{"compound": "polar orthorhombic (Pca21) ZrO2 with La on 6.25% of the cation sites and Cl on 3.12% of the anion sites", "system": "stress-free, one quasi-random Zr30La2O62Cl2 cell", "method": "r2SCAN+rVV10", "average Bader charge of La [e]": 2.16, "average Bader charge of Zr [e]": 2.68, "average Bader charge of O [e]": -1.34, "average Bader charge of Cl [e]": -0.70}